{"formula": "Nb20Co3Pt6Al", "sg": "P2/m, No. 10", "case": "V_Co[0] center", "xc": "r2SCAN meta-GGA", "change of the net moment by a vacancy [μB]": 1.41}
{"formula": "K3Sc3PoSe5", "sg": "P2_1/m, No. 11", "case": "V_Se[0] center", "xc": "r2SCAN meta-GGA", "change of the net moment by a vacancy [μB]": 1.01}
{"formula": "Ag3GeO4", "sg": "P-43n, No. 218", "case": "V_O[0] center", "xc": "r2SCAN meta-GGA", "change of the net moment by a vacancy [μB]": -1.99}
{"formula": "Na2TiTeO6", "sg": "R3, No. 146", "case": "V_O[0] center", "xc": "r2SCAN meta-GGA", "change of the net moment by a vacancy [μB]": 0.00}